DFT results

We ran r2SCAN+rVV10 on rhombohedral Ni$_{8}$P$_{3}$ (space group No. 167) and found that its formation energy from the elements is -0.5 eV/atom.

We ran HSE06 on L-LiTa$_{3}$O$_{8}$ and found that its formation energy from the elements is -2.9 eV/atom.

We ran r2SCAN+rVV10 on CaAl2Si2-type BaMg$_{2}$As$_{2}$ and found that its formation energy from the elements is -1.2 eV/atom.

When orthorhombic ScCo$_{2}$Sn$_{2}$ (space group No. 59) is calculated with r²SCAN, the formation energy from the elements is -0.2 eV/atom.

When Ba3Lu2O7 (space group I4/mmm) is calculated with r²SCAN, the formation energy from the elements is -3.0 eV/atom.

When orthorhombic Dy(CN$_{2}$)F (space group No. 63) is calculated with r2SCAN+rVV10, the formation energy from the elements is -1.9 eV/atom.

When tetragonal Cs$_{3}$MnBr$_{5}$ (space group No. 140) is calculated with r²SCAN, the formation energy from the elements is -1.8 eV/atom.

We ran r²SCAN on CdTi2O5 (space group Cmcm) and found that its formation energy from the elements is -2.7 eV/atom.